## BS₄SbSn (P2₁)
r²SCAN+rVV10 results
electron effective mass along the b axis: 0.44 m_e
m_e* at 12° from the ab-plane normal: 0.45 m_e
electron effective mass along a direction 12° from [100]: 1.6 m_e

## CsRbSe₃V (C2/m)
r²SCAN+rVV10 results
effective mass of electrons at an angle of 19° to the normal of the (100) plane: 2.2 m_e
electron effective mass at 19° from the c axis: 6.0 m_e
electron effective mass along the b axis: 10 m_e